Computed values

Task: estimate the PET-MAD-S 1.6 (machine-learned potential) result for Fr2NbSeI5 (I4mm).
Answer: lowest optical phonon at the zone centre (negative if imaginary) -40.13 cm⁻¹

Task: estimate the RS-DDH result for NaKO6At2 (R3).
Answer: calculated smallest direct gap 2.944 eV

Q: What does DFT-PBEsol give for HgCdSn2Se4 (C2/m) (remark: doubtful: this method may have relaxed the cell to another structure than the given one; without LO-TO splitting)?
A: The top optical phonon is 147 cm⁻¹.

Task: estimate the r²SCAN+D4 result for Zn5MgO6 (P-3m1).
Answer: hole mass (harmonic mean over directions) 1.122 m_e

Task: estimate the rVV10 result for GeBi2SeTe3 (R3m).
Answer: volume 33 Å³ per atom

Task: estimate the r²SCAN+SOC result for ZnLa3N3 (P4/mmm).
Answer: calculated band gap 0.0 eV

Task: estimate the SCAN+rVV10 result for Ga3TlO4Cl4 (Fmm2).
Answer: hole mass (harmonic mean over directions) 1.858 m_e

Task: estimate the DFT (r2SCAN) result for AlAuPt2 (P4/mmm) (at the lattice parameters of Pt2CuAl).
Answer: mean distance to the nearest neighbour 2.643 Å and mean distance from the Au site to its 12 nearest neighbours 2.698 Å

Task: estimate the DFT (r2SCAN) result for HgPdF6 (R-3).
Answer: lowest optical phonon at the zone centre (negative if imaginary) 108.0 cm⁻¹, mean electronic relative permittivity 3.707, long-wavelength refractive index (mean over directions) 1.925 and birefringence (extraordinary less ordinary index) 0.083

Task: estimate the MACE-MPA-0 (machine-learned potential) result for PdNiLaAs2 (I-4m2) ((110) in-plane biaxial strain of +1.5%).
Answer: lowest optical phonon at the zone centre (negative if imaginary) -40.10 cm⁻¹

Task: estimate the DFT (r2SCAN) result for PtMg2Si (P63/mmc).
Answer: energy of formation -0.7 eV per atom

Q: What does r²SCAN+D3(BJ) give for Sc2S3 (scandium(III) sulfide) (R-3)?
A: The volume is 21 Å³ per atom.